DFT results

* K₂S₂O₄ClF [Pm, #6], -3% uniaxial strain along [100], other dimensions held: SevenNet-l3i5 (machine-learned potential) energy difference ΔE with respect to the unstrained lattice 1.249 meV per atom, tension-positive uniaxial stress -0.631 GPa
* Ta₄WVC₆ [P3m1, #156], -3.6% biaxial strain in the (0001) plane: PET-MAD-S 1.6 (machine-learned potential) energy difference ΔE with respect to the unstrained lattice 38.75 meV per atom, average in-plane stress (tensile positive) -17.58 GPa
* Th₂CeO₆ [Immm, #71], -0.8% uniaxial strain along [001]: PBEsol energy difference ΔE with respect to the unstrained lattice 0.630 meV per atom, tension-positive uniaxial stress -1.770 GPa
* Ba₂HfZrO₆ [P4/mmm, #123], +4.5% uniaxial strain along [100]: PET-OMat-S (machine-learned potential) energy difference ΔE with respect to the unstrained lattice 20.89 meV per atom, tension-positive uniaxial stress 9.819 GPa